Calculated properties

r2SCAN meta-GGA gives a Sn(Ga) center in a sheet of GaSF (1 in 12) (remark: doubtful) an E_vac − E_CBM of 5.83 eV.
mBEEF gives the (100) surface of MgPb4S4Se in Imm2 (4.1 Å film) an E_vac − E_CBM of 2.99 eV.
MS-PBEl gives the MgHg3SeTe3(11-20) surface in R3m (11.3 Å film) an E_vac − E_CBM of 4.37 eV.
rev-vdW-DF2 gives the Ba6PtS5(010) surface in C2/m (20.1 Å film) an E_vac − E_CBM of 2.40 eV.
r2SCAN+rVV10 gives the GaAl4As4Sb(100) surface in I-4m2 (8.2 Å film) an E_vac − E_CBM of 4.15 eV.
HSE06 hybrid DFT predicts that the (11-20) surface of PdZnF6 in R-3 (12.5 Å film) has an E_vac − E_CBM of 7.47 eV.
HSE06+D3 predicts that a nanosheet of HfSHBr in R3m (2 layers) (remark: doubtful) has an E_vac − E_CBM of 5.49 eV.
SCAN predicts that a nanosheet of ZrS3 has an E_vac − E_CBM of 4.78 eV.